{"formula": "Na₂AgSn₂(101) surface", "sg": "I4₁/amd", "xc": "the study of adsorption in HSE06+D4 (starting from r²SCAN+rVV10's structures)", "E_ads of COOH (HSE06+D4) [eV]": -1.23, "E_ads of HCOO (HSE06+D4) [eV]": -2.15, "adsorption energy of COOH relative to that of HCOO at the HSE06-D4 level [eV]": 0.922}
{"formula": "CuAg₅(001) surface", "sg": "P4/mmm", "xc": "the study of adsorption in HSE06+D4 (starting from r²SCAN's structures)", "remark": "on one of two sides that nearly tie", "E_ads of COOH (HSE06+D4) [eV]": -0.17, "adsorption energy of COOH relative to that of HCOO at the HSE06-D4 level [eV]": 1.00, "E_ads of HCOO (HSE06+D4) [eV]": -1.17}